Computed values

formula, symmetry, case, theory, remark, result, lab value
NiAs-type MnSe, No. 194, "Co(Mn), 1-in-18 replacement", GGA-PBE, -, "cell length a 3.768 Å; c-axis lattice parameter 6.151 Å; doped-site bond distance d_avg, averaged over the 6 nearest neighbours 2.627 Å; relative variation of the volume per atom -1.412 %", -
Zn2GaAl3O8, No. 8, "neutral v(O) (site 4 of 8), 28-atom supercell, elemental reference states", LDA, -, E_f 4.13 eV, -
Y6O8Cl, No. 1, dopants on nearby sites, CHGNet 0.3.0+D3(BJ) (machine-learned potential), -, pair interaction energy (negative = attractive) 1.734 eV, -
ordered Cd0.5Zn0.5O, No. 31, "(100)-oriented surface, 5.1 Å slab", SevenNet-l3i5 (machine-learned potential), -, specific surface energy 0.74 J/m², -
Ru, -, "(0001) film, about 9 Å thick", PBEsol+SOC, -, electron work function 5.11 eV, -
SnBiSbTe4, No. 12, "freestanding sheet, 2-layer", r2SCAN+rVV10, -, cleaving energy 0.29 J/m², -
InScO3, No. 156, "(11-20)-oriented surface, 6.7 Å slab", HSE, -, theoretical band-gap energy 3.28 eV, -
Mg2Cd2Se3Te, No. 156, "(11-20)-oriented surface, 8.8 Å slab", r2SCAN+D3(BJ), doubtful: it includes the strain energy of another functional's geometry, specific surface energy 0.44 J/m², -
Mn3Ir, No. 194, -, GGA-PBE, -, cell volume per atom 11.7 Å3/atom, -
B31 MnP, -, "(001)-oriented surface, 5.9 Å slab", LDA, -, electron work function 5.16 eV, -
IrPtCu2Al8, No. 89, -, rSCAN, doubtful: it includes the strain energy of another functional's geometry, PtCuAl4–IrCuAl4 mixing energy (I422 endmembers as reference) -1.971 meV atom⁻¹, -
Na6B2Se5S, No. 1, -, HSE06@PBE, -, theoretical band-gap energy 3.11 eV, -
Cu2GaInO4, P-3m1, "Cd substituting for In, 1 in 4", GGA-PBEsol, -, theoretical largest spacing between adjacent energy levels near the Fermi level 0.638 eV; theoretical HOMO-LUMO gap 0.000 eV, -
ferroelectric orthorhombic ZrO2, -, -, TPSS, doubtful: it includes the strain energy of another functional's geometry, ΔEf -3.50 eV per atom, ZrO2 (phase not stated): formation enthalpy = -258.2 kcal/mol (298 K)
HfZrSe3Te, No. 6, "freestanding sheet, 1L", PBE+D3(BJ), -, ΔEf -1.09 eV per atom, -
diamond cubic Si, -, "(001)-oriented surface, 13.6 Å thick hydrogen-passivated film", LDA, -, electron affinity (EA) 4.01 eV, -
LiNbO3-type LiTaO3, -, "(11-20)-oriented surface, 10.3 Å slab", MACE-MPA-0 (machine-learned potential), -, specific surface energy 1.15 J/m², -
RuWO5, No. 38, -, GGA-PBEsol, -, compression modulus 218 GPa, -
CaCuP, P63/mmc, "Ge substituting for P, 1 in 8", LDA, -, electronic density of states near the Fermi level (within about 0.4 eV) 0.155 states/eV per atom, -
TiBrCl, No. 129, "(100)-oriented surface, 11.5 Å slab", GGA-PBE, -, ionization energy 4.42 eV, -
ScSbSe2Te, No. 160, "freestanding sheet, 3-layer", PBE+D3(BJ), doubtful, electron work function 3.81 eV, -
InAlTe3, No. 148, "(0001)-oriented surface, 13.0 Å slab", PBE+D3(BJ), doubtful, electronic density of states near the Fermi level (within about 0.2 eV) 0.117 states/eV per atom, -
TaWS4, No. 8, "freestanding sheet, 2-layer", PBE+D3(BJ), -, mean distance to the closest neighbouring atom 2.424 Å; thickness d from the bottommost to the topmost atom 9.094 Å; mean interlayer distance 5.942 Å, -
Heusler TiRu2Al, Fm-3m, "Si substituting for Al, 1 in 8", LDA, -, ΔE_sub -0.74 eV, -
MgHfO3, No. 140, -, GGA-PBEsol, -, crystallographic density Dx 6.912 g/cm^3; mean distance to the closest neighbouring atom 2.090 Å; cell length a 5.512 Å; c-axis lattice parameter 7.933 Å; mean interatomic distance between magnesium and its 8 nearest neighbouring atoms 2.551 Å, -
PtAg3, No. 221, "(111)-oriented surface, 9.3 Å slab", GGA-PBEsol, -, electron work function 4.94 eV, -
Mo2WO9, No. 65, -, r²SCAN, -, "Hill-averaged shear modulus GH 115.3 GPa; isotropic Young's modulus in the Voigt–Reuss–Hill (VRH) scheme 285.7 GPa; Hill-averaged Poisson ratio 0.239; vL (polycrystal) 8.341 km/s; speed of sound (shear waves, polycrystal) 4.887 km/s; θD from the mean sound velocity 655.7 K", -
HfZr2N3, No. 139, "(110)-oriented surface, 4.6 Å slab", GGA-PBE, -, electron work function 2.66 eV, -
In2GaAl2P2As3, Pm, -, PET-OMAD-S (machine-learned potential), -, compression modulus 65 GPa, -
SnGe4Si, Imm2, "(100) surface, 4.1 Å film, hydrogen-capped", GGA-PBE, doubtful: it includes the strain energy of another functional's geometry, γ (relative to bulk and molecular H2) 0.314 J/m², -
PtPdGeSi, Pmc21, -, GGA-PBEsol, -, ΔEf -0.59 eV per atom, -
BiSb3Se4Te2, Pm, -, PET-MAD-S 1.6+D3(BJ) (machine-learned potential), -, cell volume per atom 29.3 Å3/atom, -